DFT results

Compound & Symmetry & Case & experimental value & Method & Result \\
\hline
cubic Heusler Mn$_3$Ga & - & - & Mn3Ga (cubic D0_3, Fm-3m): saturation moment per atom = 0.133 μB (film, 300 K, on V-buffered MgO, possible atomic disorder) & DFT-LDA & total magnetic moment per atom 0.03 μB per atom \\
Sr4Hf3O10 & I4/mmm & at 15 GPa & - & r2SCAN meta-GGA & volume per atom 13.3 Å^3/atom \\
Ag$_3$P$_{11}$ & Cm & 4.5 GPa & - & DFT (PBEsol) & hole eff. mass (directional harmonic avg.) 0.324 m_0 \\
KLaZrSnO$_6$ & I-4 & (110) biaxial strain, ε = +2% & - & DFT-LDA & theoretical smallest direct gap 3.403 eV \\
PbSiGe$_2$ & Amm2 & +1.6% [100] uniaxial strain, lateral dimensions fixed & - & OFR2 & theoretical E$_g$ 0.00 eV \\
SrO$_4$ & C2/c & - & - & r2SCAN meta-GGA & shortest Sr–X distance (X in the first shell) 2.577 Å; longest center-to-vertex distance in the Sr coordination polyhedron 2.946 Å \\
Al5As4P & I-4 & - & - & DFT (PBEsol) & lowest optical-branch frequency at the BZ center (negative for an imaginary mode) 110.6 1/cm \\
Ta11W & Cmmm & +4.5% biaxial strain in the (001) plane & - & DFT (PBEsol) & theoretical E$_g$ 0.00 eV \\
La$_2$Co$_2$NiPt & Pmma & ordered, space group Pmma, 100% unlike pairs & - & r2SCAN meta-GGA & ρ$_{calc}$ 8.809 g/cc; mean nearest-neighbour distance 2.590 Å; lattice parameter a 8.292 Å; b lattice parameter 4.057 Å; length of lattice vector c 7.279 Å \\
Cs$_3$CuGe$_4$ & Pmmn & - & - & DFT (PBEsol) & lowest optical-branch frequency at the BZ center (negative for an imaginary mode) 19.62 1/cm \\
C34H54Te2 & P-1 & - & - & HISS & theoretical E$_g$ 2.96 eV \\
TiCoIrAl & P4$_2$22 & - & - & r2SCAN meta-GGA & transverse sound velocity v$_t$ of the polycrystalline aggregate 3.188 km s⁻¹; Debye temperature from elastic wave velocities 444.1 K \\